r2SCAN+U with independent particles and r2SCAN+U's gap, at long wavelengths run on FeO in C2/c, no. 15, gap: own, wavelength: 633, thickness: 200 finished: long-wave refractive index by independent particles = 2.23, long-wave birefringence by independent particles = 0.056; vs measured: FeO (Fm-3m): refractive index = 2.32 (at 589 nm, approximate value)
r2SCAN run on CdSnSbP in I212121, no. 24 finished: bulk modulus = 51 GPa
r2SCAN run on Ba2NbN3 in C2/c, no. 15 finished: volume = 20.2 Å³/atom
r2SCAN run on Sc4Ga2O in I4/mmm, no. 139, (001) surface plane finished: work function = 3.37 eV
r2SCAN run on Au2Ta4O11 in Cc, no. 9 finished: shear modulus = 57 GPa, Young's modulus = 152 GPa
r2SCAN run on Ag3Hg in P63/mmc, no. 194 finished: density = 11.90 g/cm³, energy above competing phases = 11 meV/atom, cohesive energy = 2.25 eV/atom, states at Fermi level = 0.24 per eV per atom; vs measured: Ag3Hg (luanheite, hexagonal): density = 12.5 g/cm³
Boltzmann equation in r2SCAN, with Sr's mass set to 164.5 run on Sr5Ag2O8 in I4/mmm, no. 139, temperature: 300, mass of: Sr, mass: 164.5 finished: share of the lattice thermal conductivity that is tunnelling between modes at 300 K by the Boltzmann equation in r2SCAN, with one element's mass changed = 8.50 %, share of the heat-carrying phonons' scattering that is by four-phonon collisions at 300 K by the Boltzmann equation in r2SCAN, with one element's mass changed = 10.2 %, free path beyond which half of the heat is carried at 300 K by the Boltzmann equation in r2SCAN, with one element's mass changed = 14.5 nm, lattice thermal conductivity along a at 300 K by the Boltzmann equation in r2SCAN, with one element's mass changed = 3.55 W/(m K), lattice thermal conductivity along b at 300 K by the Boltzmann equation in r2SCAN, with one element's mass changed = 3.55 W/(m K), lattice thermal conductivity along c at 300 K by the Boltzmann equation in r2SCAN, with one element's mass changed = 4.71 W/(m K)
HSEsol run on CsTe4 in P21/c, no. 14 finished: calculated band gap = 0.90 eV
r2SCAN run on Y5Ni2Al3 in Cmcm, no. 63 finished: plasma energy in r2SCAN = 1.99 eV, resistivity at 300 K of a square wire 8 nm wide in r2SCAN = 138.9 μΩ cm, phonon-limited resistivity at 77 K by Ziman's formula in r2SCAN = 22.44 μΩ cm, Drude lifetime of the electrons at 300 K = 9.55 fs, rise of the phonon-limited resistivity with temperature at 300 K in r2SCAN = 0.358 % per K, ratio of the highest to the lowest resistivity by direction in r2SCAN = 1.65
PBEsol run on Y6In2O in Fm-3m, no. 225 finished: net moment = 0.00 μB/atom
r2SCAN+rVV10 run on CdAlSbS in R3m, no. 160 finished: lattice thermal conductivity along a at 300 K by the Boltzmann equation in r2SCAN = 10.48 W/(m K), lattice thermal conductivity along b at 300 K by the Boltzmann equation in r2SCAN = 10.48 W/(m K), lattice thermal conductivity along c at 300 K by the Boltzmann equation in r2SCAN = 8.73 W/(m K), free path beyond which half of the heat is carried at 300 K by the Boltzmann equation in r2SCAN = 99.2 nm, mean lattice thermal conductivity with one isotope of each element at 300 K by the Boltzmann equation in r2SCAN = 10.12 W/(m K), share of the heat-carrying phonons' scattering that is by four-phonon collisions at 300 K by the Boltzmann equation in r2SCAN = 18.1 %
r2SCAN run on RhIrIn2 in Fm-3m, no. 225 (remark: with spin-orbit coupling) finished: energy above competing phases = 52 meV/atom